Computed values

- Si (Ia-3), (110) surface, 9.3 Å film, hydrogen-capped: rSCAN (remark: doubtful: it includes the strain energy of another functional's geometry) surface energy referenced to the bulk and molecular H2 0.000 J/m^2